First-principles data

formula & space group & system & method & remark & result & experimental value \\
\hline
LuBi$_{7}$Ge$_{6}$O$_{24}$ & R3 & - & r²SCANh & - & enthalpy of formation -1.75 eV per atom & - \\
Hg$_{2}$Nb$_{2}$O$_{7}$ pyrochlore & - & - & G₀W₀@r²SCAN & - & one-shot GW band gap 1.85 eV & band gap = 1.8 eV (n-type electrode) \\
Sc$_{5}$Ge$_{3}$ & P6$_{3}$/mcm & - & r²SCAN, quasi-harmonic to first order & - & mean linear thermal expansion coefficient at 300 K from r2SCAN 10.6 ppm/K; average linear thermal expansion coefficient from 300 to 1000 K calculated with r2SCAN 11.3 ppm/K; r2SCAN Grüneisen parameter γ at 300 K 1.42; (∂P/∂T)_V at 300 K (r2SCAN) 2.77 MPa/K; α$_{a}$ (300 K, r2SCAN) 9.0 ppm/K; α$_{b}$ (300 K, r2SCAN) 9.0 ppm/K & - \\
HfZr4N5 & R-3m & (01-12) surface & r2SCAN & on (01−12), C next to Zr, H to N and Zr & r2SCAN E$_{act}$ for surface dissociation of CH$_{4}$ (gas-phase initial state) 0.812 eV; dissociation barrier of adsorbed CH$_{4}$ (r2SCAN) 1.01 eV; DFT-r2SCAN transition-state energy for bond cleavage in CH$_{4}$ 0.81 eV & - \\
Sc$_{2}$Mn$_{2}$C$_{3}$ & C2/m & - & r2SCAN & - & average volume per atom 11.8 Å³ per atom & - \\
PrHfPd$_{6}$ (113) surface & P4/mmm & - & r2SCAN & - & specific surface energy 1.65 J m⁻² & - \\
La$_{16}$Si$_{11}$Sb (310) surface & P-4 & - & r2SCAN & - & specific surface energy 0.99 J m⁻² & - \\
Mg2Cu3Si & P63/mmc & (0001) surface & r2SCAN & - & specific surface energy 1.51 J m⁻² & - \\
D03 Ta$_{3}$W & - & dilute limit of Ti doping & r2SCAN & - & solution energy of Ti 0.05 eV; ΔH$_{sol}$(Ti) at saturation 0.05 eV; ΔV per Ti atom -1.2 Å3 & - \\
TiCo$_{2}$Al$_{5}$ & I4/mmm & - & r2SCAN & - & K$_{0}$ 140 GPa & - \\
Zr3AlC & Cmcm & (130) surface & r2SCAN & - & specific surface energy 1.86 J m⁻² & - \\
In$_{7}$Sb$_{24}$AsS$_{48}$ & Cm & - & HSE06+D3 & - & calculated band gap with SOC 1.67 eV; mass per unit volume 4.55 g/cm³; energy relative to competing phases 120 meV per atom & - \\
Li$_{2}$CdSiO$_{4}$ & Pnma & - & r2SCAN & - & net magnetization 0.00 Bohr magnetons per atom & - \\
VIr$_{2}$Al$_{8}$ & Immm & - & r2SCAN & - & enthalpy of formation -0.64 eV per atom & - \\
ZnBeO2 & I-42d & (102) surface & r2SCAN & - & VBM depth below vacuum 6.64 eV & - \\
Cd(C$_{4}$H$_{3}$O$_{2}$N$_{2}$)Cl·H$_{2}$O & P2$_{1}$/c & - & r²SCAN+rVV10 & - & K$_{0}$ 28 GPa & - \\